Calculations on monoclinic K6BiSbO8 in #3 with PBEsol yield an average distance from the K site to its first coordination shell of 2.750 Å.